formula	space group	theory	incompressibility [GPa]
MgBe2H6	P21/c, #14	r²SCAN	12